Simulation summary

Calculations on Cu3AgBi2O6 (space group P21/c) with DFT-PBEsol yield a mean distance from Ag to its 2 nearest neighbours of 2.078 Å and a mean distance from Cu to its 2 nearest neighbours of 1.886 Å.